{"compound": "germanium (space group Fd-3m) substitutionally doped with manganese to 6.8×10²⁰ atoms/cm³ (1.56 atomic percent)", "system": "periodically doped with neutral impurities, r2SCAN cell parameters from before doping", "method": "DFT (r2SCAN)", "average linear lattice strain if the cell were allowed to relax [%]": 0.052, "relative change in lattice parameter per unit dopant concentration [Å³]": 0.76}